Calculated properties

formula  functional  remark  activation barrier from the adsorbed reactant [eV]
splitting of an adsorbed SiH2SiH2 molecule into 2 SiH2 adspecies on Mo(111)  rev-vdW-DF2  this method missed its lab check; the barrier may be too low, as DFT didn't follow the whole path; the saddle is mainly another motion than the bond's breaking  0.66
the reaction CH3CH2CH2* → CH3CHCH2* + H* on Ru(10-11)  RPBE//rev-vdW-DF2  -  0.23
the reaction RhCp(CO)* → Rh(CO)* + (Cp)* on Rh(211)  r2SCAN+rVV10//rev-vdW-DF2  the same calculation in rev-vdW-DF2 missed its lab check; the saddle has no imaginary mode on a rigid slab; the slab's lower magnetic state isn't used  0.41